First-principles data

Crystal & Symmetry & Functional & Result \\
\hline
Ca$_3$Zn$_2$Sn$_7$ & P2/m & r²SCAN & number of electrons in occupied 3d states per Zn atom 10; centroid of the occupied Zn 3d PDOS (E$_F$ = 0) -8.01 eV; number of electrons in occupied 5s states per Sn atom 1.7; centroid of the occupied Sn 5s PDOS (E$_F$ = 0) -7.24 eV; number of electrons in occupied 5p states per Sn atom 3.1; centroid of the occupied Sn 5p PDOS (E$_F$ = 0) -2.89 eV \\
Na$_3$Sc$_3$SnO$_8$ & R-3m & r²SCAN & number of electrons in occupied 3d states per Sc atom 1.2; normalized first moment of the occupied Sc 3d projected density of states about the VBM -1.98 eV; number of electrons in occupied 5s states per Sn atom 0.6; normalized first moment of the occupied Sn 5s projected density of states about the VBM -5.42 eV; number of electrons in occupied 5p states per Sn atom 0.9; normalized first moment of the occupied Sn 5p projected density of states about the VBM -3.15 eV \\
SnSe (tin selenide) & Cmcm & r2SCAN+rVV10 & number of electrons in occupied 5s states per Sn atom 1.8; normalized first moment of the occupied Sn 5s projected density of states about the VBM -6.05 eV; number of electrons in occupied 5p states per Sn atom 1.8; number of electrons in occupied 4p states per Se atom 4.5; normalized first moment of the occupied Se 4p projected density of states about the VBM -3.02 eV \\
K$_6$O(AsO$_4$)Cl & F-43m & r²SCAN & number of electrons in occupied 2p states per O atom 5.1; normalized first moment of the occupied O 2p projected density of states about the VBM -2.38 eV; number of electrons in occupied 3p states per Cl atom 5.8; normalized first moment of the occupied Cl 3p projected density of states about the VBM -3.03 eV \\
AgNi(CO$_3$)$_2$ & C2/c & r2SCAN+U & number of electrons in occupied 4d states per Ag atom 9.5; normalized first moment of the occupied Ag 4d projected density of states about the VBM -2.68 eV; number of electrons in occupied 3d states per Ni atom 8.2; normalized first moment of the occupied Ni 3d projected density of states about the VBM -3.37 eV; number of electrons in occupied 2p states per C atom 1.4; normalized first moment of the occupied C 2p projected density of states about the VBM -6.88 eV \\
La$_8$Rh$_5$Ir & I-4 & r²SCAN & number of electrons in occupied 5d states per La atom 2.1; centroid of the occupied La 5d PDOS (E$_F$ = 0) -2.15 eV; number of electrons in occupied 4f states per La atom 0.2; centroid of the occupied La 4f PDOS (E$_F$ = 0) -1.96 eV; number of electrons in occupied 4d states per Rh atom 8.4; centroid of the occupied Rh 4d PDOS (E$_F$ = 0) -2.28 eV \\
C$_{12}$H$_{14}$N$_2$O$_2$S & P2$_1$ & r2SCAN+rVV10 & number of electrons in occupied 2p states per N atom 3.5; normalized first moment of the occupied N 2p projected density of states about the VBM -5.30 eV; number of electrons in occupied 3p states per S atom 4.4; normalized first moment of the occupied S 3p projected density of states about the VBM -1.10 eV \\
GdBi$_3$Cr$_4$O$_{12}$ & Pm & r2SCAN+U & number of electrons in occupied 5d states per Gd atom 1.2; normalized first moment of the occupied Gd 5d projected density of states about the VBM -3.88 eV; number of electrons in occupied 4f states per Gd atom 7.1; normalized first moment of the occupied Gd 4f projected density of states about the VBM -3.54 eV; number of electrons in occupied 6s states per Bi atom 1.8; normalized first moment of the occupied Bi 6s projected density of states about the VBM -8.78 eV \\
Mg$_2$MnPt$_3$ & Cmmm & r²SCAN & number of electrons in occupied 3d states per Mn atom 5.5; centroid of the occupied Mn 3d PDOS (E$_F$ = 0) -3.28 eV; number of electrons in occupied 5d states per Pt atom 9.3; centroid of the occupied Pt 5d PDOS (E$_F$ = 0) -3.42 eV \\
RhPt$_3$Cu & P2$_1$/m & r²SCAN & number of electrons in occupied 4d states per Rh atom 8.2; centroid of the occupied Rh 4d PDOS (E$_F$ = 0) -2.81 eV; number of electrons in occupied 5d states per Pt atom 9.0; centroid of the occupied Pt 5d PDOS (E$_F$ = 0) -3.46 eV; number of electrons in occupied 3d states per Cu atom 9.7; centroid of the occupied Cu 3d PDOS (E$_F$ = 0) -2.32 eV \\
Sr6RhAg2 & P21/c & r²SCAN & number of electrons in occupied 4d states per Rh atom 9.2; centroid of the occupied Rh 4d PDOS (E$_F$ = 0) -1.83 eV; number of electrons in occupied 4d states per Ag atom 9.9; centroid of the occupied Ag 4d PDOS (E$_F$ = 0) -4.92 eV \\
Ni3TiSb2(PO4)6 & R3 & r2SCAN+U & number of electrons in occupied 5p states per Sb atom 1.2; normalized first moment of the occupied Sb 5p projected density of states about the VBM -6.10 eV; number of electrons in occupied 3p states per P atom 1.1; normalized first moment of the occupied P 3p projected density of states about the VBM -5.53 eV; number of electrons in occupied 2p states per O atom 5.0; normalized first moment of the occupied O 2p projected density of states about the VBM -3.48 eV \\
LiAm$_2$O$_3$ & Immm & r²SCAN & number of electrons in occupied 6d states per Am atom 1.2; centroid of the occupied Am 6d PDOS (E$_F$ = 0) -4.65 eV; number of electrons in occupied 5f states per Am atom 6.5; centroid of the occupied Am 5f PDOS (E$_F$ = 0) -0.83 eV; number of electrons in occupied 2p states per O atom 4.8; centroid of the occupied O 2p PDOS (E$_F$ = 0) -4.60 eV \\
ScZr$_3$Sn & P-1 & r²SCAN & number of electrons in occupied 3d states per Sc atom 1.8; centroid of the occupied Sc 3d PDOS (E$_F$ = 0) -1.24 eV; number of electrons in occupied 4d states per Zr atom 3.1; centroid of the occupied Zr 4d PDOS (E$_F$ = 0) -1.44 eV; number of electrons in occupied 5s states per Sn atom 1.3; centroid of the occupied Sn 5s PDOS (E$_F$ = 0) -8.02 eV \\
CsDyGeI$_6$ & P312 & r2SCAN+rVV10 & number of electrons in occupied 5p states per I atom 5.3; normalized first moment of the occupied I 5p projected density of states about the VBM -1.49 eV \\
KCuTiSe$_3$ & P2$_1$/m & r²SCAN & number of electrons in occupied 3p states per K atom 6.0; normalized first moment of the occupied K 3p projected density of states about the VBM -14.48 eV; number of electrons in occupied 3d states per Cu atom 9.7; normalized first moment of the occupied Cu 3d projected density of states about the VBM -2.66 eV; number of electrons in occupied 3d states per Ti atom 2.6; normalized first moment of the occupied Ti 3d projected density of states about the VBM -2.92 eV \\
Ti$_3$PtGa$_2$ & P4/mmm & r²SCAN & number of electrons in occupied 4p states per Ga atom 2.5; centroid of the occupied Ga 4p PDOS (E$_F$ = 0) -3.25 eV \\
Ni$_{12}$SiAs$_3$ & P4/mmm & r²SCAN & number of electrons in occupied 4p states per As atom 3.7; centroid of the occupied As 4p PDOS (E$_F$ = 0) -5.94 eV \\
Ni$_2$InGa$_2$ & P-3m1 & r²SCAN & number of electrons in occupied 3d states per Ni atom 8.9; centroid of the occupied Ni 3d PDOS (E$_F$ = 0) -2.04 eV; number of electrons in occupied 5s states per In atom 1.1; centroid of the occupied In 5s PDOS (E$_F$ = 0) -6.41 eV; number of electrons in occupied 5p states per In atom 2.1; centroid of the occupied In 5p PDOS (E$_F$ = 0) -4.20 eV \\
K$_2$PbHgF$_8$ & P2/m & r²SCAN & number of electrons in occupied 3p states per K atom 6.0; normalized first moment of the occupied K 3p projected density of states about the VBM -9.36 eV; number of electrons in occupied 6s states per Pb atom 0.8; normalized first moment of the occupied Pb 6s projected density of states about the VBM -6.16 eV; number of electrons in occupied 6p states per Pb atom 0.7; normalized first moment of the occupied Pb 6p projected density of states about the VBM -2.98 eV \\
Cu$_5$Au$_4$ & P-1 & r²SCAN & number of electrons in occupied 3d states per Cu atom 9.8; centroid of the occupied Cu 3d PDOS (E$_F$ = 0) -2.57 eV; number of electrons in occupied 5d states per Au atom 9.7; centroid of the occupied Au 5d PDOS (E$_F$ = 0) -4.85 eV \\
Sc$_2$PdO & C2/m & r²SCAN & number of electrons in occupied 3d states per Sc atom 1.6; centroid of the occupied Sc 3d PDOS (E$_F$ = 0) -2.87 eV; number of electrons in occupied 4d states per Pd atom 9.3; centroid of the occupied Pd 4d PDOS (E$_F$ = 0) -3.50 eV; number of electrons in occupied 2p states per O atom 4.9; centroid of the occupied O 2p PDOS (E$_F$ = 0) -5.94 eV \\
La$_2$MgZn$_4$Si$_3$ & P-4m2 & r²SCAN & number of electrons in occupied 3p states per Si atom 3.6; centroid of the occupied Si 3p PDOS (E$_F$ = 0) -3.39 eV \\
LaYGa & Pnma & r²SCAN & number of electrons in occupied 4s states per Ga atom 1.2; centroid of the occupied Ga 4s PDOS (E$_F$ = 0) -6.07 eV; number of electrons in occupied 4p states per Ga atom 2.5; centroid of the occupied Ga 4p PDOS (E$_F$ = 0) -1.41 eV \\
LaAuAl$_3$ & I4mm & r²SCAN & number of electrons in occupied 5d states per La atom 2.3; centroid of the occupied La 5d PDOS (E$_F$ = 0) -2.19 eV; number of electrons in occupied 4f states per La atom 0.2; centroid of the occupied La 4f PDOS (E$_F$ = 0) -1.64 eV; number of electrons in occupied 5d states per Au atom 9.5; centroid of the occupied Au 5d PDOS (E$_F$ = 0) -5.72 eV \\
La$_2$Cu$_4$AuSi$_3$ & P-4m2 & r²SCAN & number of electrons in occupied 5d states per La atom 2.3; centroid of the occupied La 5d PDOS (E$_F$ = 0) -2.77 eV; number of electrons in occupied 4f states per La atom 0.2; centroid of the occupied La 4f PDOS (E$_F$ = 0) -2.05 eV; number of electrons in occupied 3d states per Cu atom 9.7; centroid of the occupied Cu 3d PDOS (E$_F$ = 0) -3.42 eV \\
CaCu$_3$Ga$_2$Ru$_2$O$_{12}$ & Pn-3 & r2SCAN+U & number of electrons in occupied 3d states per Cu atom 9.2; normalized first moment of the occupied Cu 3d projected density of states about the VBM -3.81 eV; number of electrons in occupied 4s states per Ga atom 0.5; normalized first moment of the occupied Ga 4s projected density of states about the VBM -7.23 eV; number of electrons in occupied 4p states per Ga atom 0.7; normalized first moment of the occupied Ga 4p projected density of states about the VBM -5.28 eV \\
Li$_2$Cr$_2$TiS$_6$ & C2/m & r²SCAN & number of electrons in occupied 3d states per Cr atom 4.7; normalized first moment of the occupied Cr 3d projected density of states about the VBM -2.17 eV; number of electrons in occupied 3d states per Ti atom 2.5; number of electrons in occupied 3p states per S atom 4.8; normalized first moment of the occupied S 3p projected density of states about the VBM -2.86 eV \\
gamma-BiB3O6 & P21/c & r²SCAN & number of electrons in occupied 6s states per Bi atom 1.8; normalized first moment of the occupied Bi 6s projected density of states about the VBM -8.25 eV; number of electrons in occupied 6p states per Bi atom 1.3; normalized first moment of the occupied Bi 6p projected density of states about the VBM -3.64 eV; number of electrons in occupied 2p states per B atom 1.1; normalized first moment of the occupied B 2p projected density of states about the VBM -6.03 eV \\
Y2Pd3Ag2 & C2/m & r²SCAN & number of electrons in occupied 4d states per Y atom 1.9; centroid of the occupied Y 4d PDOS (E$_F$ = 0) -2.60 eV; number of electrons in occupied 4d states per Pd atom 9.4; centroid of the occupied Pd 4d PDOS (E$_F$ = 0) -3.04 eV; number of electrons in occupied 4d states per Ag atom 9.8; centroid of the occupied Ag 4d PDOS (E$_F$ = 0) -4.95 eV \\
C$_{13}$H$_{15}$NO & P-1 & r2SCAN+rVV10 & number of electrons in occupied 2p states per N atom 3.7; normalized first moment of the occupied N 2p projected density of states about the VBM -5.95 eV \\
Mo2C & P-3m1 & r²SCAN & number of electrons in occupied 4d states per Mo atom 5.1; centroid of the occupied Mo 4d PDOS (E$_F$ = 0) -3.57 eV; number of electrons in occupied 2p states per C atom 3.1; centroid of the occupied C 2p PDOS (E$_F$ = 0) -5.90 eV \\